Computed values

When SrAuCd (#62) (r²SCAN geometry, b < a < c setting) is calculated with PBEsol, the ρλ along the a axis at constant λ is 21.0 ×10⁻¹⁶ Ω m², the ρ₀λ product along b (constant mean free path approximation) is 14.5 ×10⁻¹⁶ Ω m², the product of bulk resistivity and electron mean free path for current along c, with constant mean free path is 21.0 ×10⁻¹⁶ Ω m² and the resistivity-mean free path product ρλ in the constant-λ approximation (from the orientationally averaged conductivity) is 18.2 ×10⁻¹⁶ Ω m².

When AlB2-type BaGa₂ (DFT-r2SCAN optimised crystal structure) is calculated with PBEsol, the ρλ along the a axis at constant λ is 20.2 ×10⁻¹⁶ Ω m², the product of bulk resistivity and electron mean free path for current along c, with constant mean free path is 47.7 ×10⁻¹⁶ Ω m² and the resistivity-mean free path product ρλ in the constant-λ approximation (from the orientationally averaged conductivity) is 25.0 ×10⁻¹⁶ Ω m².

We ran PBEsol on TiPtSi (#62) (r²SCAN geometry, b < a < c setting) and found that its ρλ along the a axis at constant λ is 109 ×10⁻¹⁶ Ω m², its ρ₀λ product along b (constant mean free path approximation) is 67.1 ×10⁻¹⁶ Ω m², its product of bulk resistivity and electron mean free path for current along c, with constant mean free path is 80.4 ×10⁻¹⁶ Ω m² and its resistivity-mean free path product ρλ in the constant-λ approximation (from the orientationally averaged conductivity) is 82.2 ×10⁻¹⁶ Ω m².

We ran r2SCAN on Ni₅Ga₃ (#65) (with b the longer of the a and b axes) (remark: not checked against measurements) and found that its ρλ along the a axis at constant λ is 11.1 ×10⁻¹⁶ Ω m², its ρ₀λ product along b (constant mean free path approximation) is 16.5 ×10⁻¹⁶ Ω m², its product of bulk resistivity and electron mean free path for current along c, with constant mean free path is 12.5 ×10⁻¹⁶ Ω m² and its (ρ₀λ)_avg, average over transport directions, constant mean free path is 13.0 ×10⁻¹⁶ Ω m².

We ran r2SCAN on L10 CuAu (DFT-r2SCAN optimised crystal structure) (remark: the lattice has imaginary phonons at 295 K in one or more functionals) and found that its ρλ along the a axis at constant λ is 7.57 ×10⁻¹⁶ Ω m², its product of bulk resistivity and electron mean free path for current along c, with constant mean free path is 8.89 ×10⁻¹⁶ Ω m² and its resistivity-mean free path product ρλ in the constant-λ approximation (from the orientationally averaged conductivity) is 7.96 ×10⁻¹⁶ Ω m².

We ran r2SCAN on BaAl₂Ge₂ (#139) (DFT-r2SCAN optimised crystal structure) and found that its ρλ along the a axis at constant λ is 51.9 ×10⁻¹⁶ Ω m², its product of bulk resistivity and electron mean free path for current along c, with constant mean free path is 59.7 ×10⁻¹⁶ Ω m² and its resistivity-mean free path product ρλ in the constant-λ approximation (from the orientationally averaged conductivity) is 54.2 ×10⁻¹⁶ Ω m².

When RhHg₂ (#123) (DFT-r2SCAN optimised crystal structure) is calculated with HSE06, the ρλ along the a axis at constant λ is 14.7 ×10⁻¹⁶ Ω m², the product of bulk resistivity and electron mean free path for current along c, with constant mean free path is 19.0 ×10⁻¹⁶ Ω m² and the resistivity-mean free path product ρλ in the constant-λ approximation (from the orientationally averaged conductivity) is 15.9 ×10⁻¹⁶ Ω m².

We ran LAK on ScRh₃B (#221) (DFT-r2SCAN optimised crystal structure) and found that its resistivity–mean free path product, constant-λ approximation is 12.6 ×10⁻¹⁶ Ω m².

We ran LAK on Sc₄BCl₆ (#55) (geometry optimized at the r²SCAN level, axis convention c < a < b) and found that its ρλ along the a axis at constant λ is 255 ×10⁻¹⁶ Ω m², its ρ₀λ product along b (constant mean free path approximation) is 239 ×10⁻¹⁶ Ω m², its product of bulk resistivity and electron mean free path for current along c, with constant mean free path is 21.3 ×10⁻¹⁶ Ω m² and its resistivity-mean free path product ρλ in the constant-λ approximation (from the orientationally averaged conductivity) is 54.6 ×10⁻¹⁶ Ω m².

When LuGe₂ (#63) (geometry optimized at the r²SCAN level, axis convention c < a < b) is calculated with r²SCAN + spin-orbit coupling, the ρλ along the a axis at constant λ is 12.3 ×10⁻¹⁶ Ω m², the ρ₀λ product along b (constant mean free path approximation) is 23.2 ×10⁻¹⁶ Ω m², the product of bulk resistivity and electron mean free path for current along c, with constant mean free path is 9.53 ×10⁻¹⁶ Ω m² and the resistivity-mean free path product ρλ in the constant-λ approximation (from the orientationally averaged conductivity) is 13.1 ×10⁻¹⁶ Ω m².

We ran r2SCAN on ε1-Cu₃Ge (#59) (r2SCAN cell and atomic positions, with b > c > a) and found that its ρλ along the a axis at constant λ is 8.60 ×10⁻¹⁶ Ω m², its ρ₀λ product along b (constant mean free path approximation) is 9.20 ×10⁻¹⁶ Ω m², its product of bulk resistivity and electron mean free path for current along c, with constant mean free path is 11.1 ×10⁻¹⁶ Ω m² and its resistivity-mean free path product ρλ in the constant-λ approximation (from the orientationally averaged conductivity) is 9.52 ×10⁻¹⁶ Ω m².

When C16 Zr₂Ni (DFT-r2SCAN optimised crystal structure) is calculated with LAK, the ρλ along the a axis at constant λ is 14.7 ×10⁻¹⁶ Ω m², the product of bulk resistivity and electron mean free path for current along c, with constant mean free path is 19.2 ×10⁻¹⁶ Ω m² and the resistivity-mean free path product ρλ in the constant-λ approximation (from the orientationally averaged conductivity) is 16.0 ×10⁻¹⁶ Ω m².

We ran PBEsol on Re₇B₃ (#186) (DFT-r2SCAN optimised crystal structure) and found that its ρλ along the a axis at constant λ is 16.6 ×10⁻¹⁶ Ω m², its product of bulk resistivity and electron mean free path for current along c, with constant mean free path is 13.9 ×10⁻¹⁶ Ω m² and its resistivity-mean free path product ρλ in the constant-λ approximation (from the orientationally averaged conductivity) is 15.6 ×10⁻¹⁶ Ω m².

We ran HSE06 on SrAu₃Ge (#129) (DFT-r2SCAN optimised crystal structure) and found that its ρλ along the a axis at constant λ is 16.2 ×10⁻¹⁶ Ω m², its product of bulk resistivity and electron mean free path for current along c, with constant mean free path is 11.2 ×10⁻¹⁶ Ω m² and its resistivity-mean free path product ρλ in the constant-λ approximation (from the orientationally averaged conductivity) is 14.1 ×10⁻¹⁶ Ω m².

When Ag is calculated with HSE06 (remark: not checked against measurements), the resistivity–mean free path product, constant-λ approximation is 8.54 ×10⁻¹⁶ Ω m².

When Ti2Ni-type Hf₂Rh (DFT-r2SCAN optimised crystal structure) is calculated with LAK, the resistivity–mean free path product, constant-λ approximation is 22.3 ×10⁻¹⁶ Ω m².

We ran r²SCAN + spin-orbit coupling on PtAg₃ (#221) (remark: not checked against measurements) and found that its resistivity–mean free path product, constant-λ approximation is 11.2 ×10⁻¹⁶ Ω m².

We ran r²SCAN + spin-orbit coupling on C49 HfSi₂ (#63) (remark: not checked against measurements) and found that its ρλ along the a axis at constant λ is 20.4 ×10⁻¹⁶ Ω m², its ρ₀λ product along b (constant mean free path approximation) is 41.4 ×10⁻¹⁶ Ω m², its product of bulk resistivity and electron mean free path for current along c, with constant mean free path is 16.6 ×10⁻¹⁶ Ω m² and its (ρ₀λ)_avg, average over transport directions, constant mean free path is 22.5 ×10⁻¹⁶ Ω m².

We ran r²SCAN + spin-orbit coupling on ZrSi₂ (#63) (geometry optimized at the r²SCAN level, axis convention c < a < b) and found that its ρλ along the a axis at constant λ is 22.1 ×10⁻¹⁶ Ω m², its ρ₀λ product along b (constant mean free path approximation) is 41.2 ×10⁻¹⁶ Ω m², its product of bulk resistivity and electron mean free path for current along c, with constant mean free path is 18.3 ×10⁻¹⁶ Ω m² and its resistivity-mean free path product ρλ in the constant-λ approximation (from the orientationally averaged conductivity) is 24.2 ×10⁻¹⁶ Ω m².

We ran HSE06 on Zr₅InPb₃ (#193) (DFT-r2SCAN optimised crystal structure) and found that its ρλ along the a axis at constant λ is 37.8 ×10⁻¹⁶ Ω m², its product of bulk resistivity and electron mean free path for current along c, with constant mean free path is 15.3 ×10⁻¹⁶ Ω m² and its resistivity-mean free path product ρλ in the constant-λ approximation (from the orientationally averaged conductivity) is 25.4 ×10⁻¹⁶ Ω m².

We ran LAK on Mg₃Hg (#194) (DFT-r2SCAN optimised crystal structure) and found that its ρλ along the a axis at constant λ is 17.2 ×10⁻¹⁶ Ω m², its product of bulk resistivity and electron mean free path for current along c, with constant mean free path is 23.9 ×10⁻¹⁶ Ω m² and its resistivity-mean free path product ρλ in the constant-λ approximation (from the orientationally averaged conductivity) is 18.9 ×10⁻¹⁶ Ω m².

When ScAgGe (P-62m) (r2SCAN structure) is calculated with LAK, the ρλ along the a axis at constant λ is 147 ×10⁻¹⁶ Ω m², the product of bulk resistivity and electron mean free path for current along c, with constant mean free path is 49.0 ×10⁻¹⁶ Ω m² and the resistivity-mean free path product ρλ in the constant-λ approximation (from the orientationally averaged conductivity) is 88.3 ×10⁻¹⁶ Ω m².

When TiN (DFT-r2SCAN optimised crystal structure) is calculated with LAK, the resistivity–mean free path product, constant-λ approximation is 6.00 ×10⁻¹⁶ Ω m².

We ran r2SCAN on LaNi₂AsN (#63) (r2SCAN cell and atomic positions, with b > c > a) and found that its ρλ along the a axis at constant λ is 13.0 ×10⁻¹⁶ Ω m², its ρ₀λ product along b (constant mean free path approximation) is 18.5 ×10⁻¹⁶ Ω m², its product of bulk resistivity and electron mean free path for current along c, with constant mean free path is 13.8 ×10⁻¹⁶ Ω m² and its resistivity-mean free path product ρλ in the constant-λ approximation (from the orientationally averaged conductivity) is 14.8 ×10⁻¹⁶ Ω m².

When η-AuSn₄ (#68) (geometry optimized at the r²SCAN level, axis convention c < a < b) is calculated with HSE06, the ρλ along the a axis at constant λ is 12.8 ×10⁻¹⁶ Ω m², the ρ₀λ product along b (constant mean free path approximation) is 14.9 ×10⁻¹⁶ Ω m², the product of bulk resistivity and electron mean free path for current along c, with constant mean free path is 15.3 ×10⁻¹⁶ Ω m² and the resistivity-mean free path product ρλ in the constant-λ approximation (from the orientationally averaged conductivity) is 14.2 ×10⁻¹⁶ Ω m².

We ran LAK on LaTe₃ (#63) (r2SCAN cell and atomic positions, with b > c > a) (remark: without dispersion, so weakly bound layers or chains may lie too far apart) and found that its ρλ along the a axis at constant λ is 14.9 ×10⁻¹⁶ Ω m², its ρ₀λ product along b (constant mean free path approximation) is 3660 ×10⁻¹⁶ Ω m², its product of bulk resistivity and electron mean free path for current along c, with constant mean free path is 14.9 ×10⁻¹⁶ Ω m² and its resistivity-mean free path product ρλ in the constant-λ approximation (from the orientationally averaged conductivity) is 22.3 ×10⁻¹⁶ Ω m².

When Zr2Cu (I4/mmm) (r2SCAN structure) is calculated with r²SCAN + spin-orbit coupling (remark: the lattice has imaginary phonons at 295 K in one or more functionals), the ρλ along the a axis at constant λ is 14.1 ×10⁻¹⁶ Ω m², the product of bulk resistivity and electron mean free path for current along c, with constant mean free path is 23.0 ×10⁻¹⁶ Ω m² and the resistivity-mean free path product ρλ in the constant-λ approximation (from the orientationally averaged conductivity) is 16.2 ×10⁻¹⁶ Ω m².

When BaPtSi (P213) (r2SCAN structure) is calculated with r2SCAN, the resistivity–mean free path product, constant-λ approximation is 42.8 ×10⁻¹⁶ Ω m².

When Pt5AgSi (P4/mmm) is calculated with r2SCAN (remark: not checked against measurements), the ρλ along the a axis at constant λ is 8.50 ×10⁻¹⁶ Ω m², the product of bulk resistivity and electron mean free path for current along c, with constant mean free path is 8.06 ×10⁻¹⁶ Ω m² and the (ρ₀λ)_avg, average over transport directions, constant mean free path is 8.35 ×10⁻¹⁶ Ω m².

We ran PBEsol on NbPtSi (#62) (r²SCAN geometry, b < a < c setting) and found that its ρλ along the a axis at constant λ is 24.9 ×10⁻¹⁶ Ω m², its ρ₀λ product along b (constant mean free path approximation) is 18.0 ×10⁻¹⁶ Ω m², its product of bulk resistivity and electron mean free path for current along c, with constant mean free path is 17.9 ×10⁻¹⁶ Ω m² and its resistivity-mean free path product ρλ in the constant-λ approximation (from the orientationally averaged conductivity) is 19.8 ×10⁻¹⁶ Ω m².

When CrB-type TaB is calculated with r2SCAN (remark: not checked against measurements), the ρλ along the a axis at constant λ is 19.1 ×10⁻¹⁶ Ω m², the ρ₀λ product along b (constant mean free path approximation) is 13.0 ×10⁻¹⁶ Ω m², the product of bulk resistivity and electron mean free path for current along c, with constant mean free path is 12.9 ×10⁻¹⁶ Ω m² and the (ρ₀λ)_avg, average over transport directions, constant mean free path is 14.5 ×10⁻¹⁶ Ω m².

When Mo₂SbS₂ (#11) (r²SCAN geometry, b < a < c setting) is calculated with r2SCAN, the resistivity-mean free path product ρλ in the constant-λ approximation (from the orientationally averaged conductivity) is 27.9 ×10⁻¹⁶ Ω m².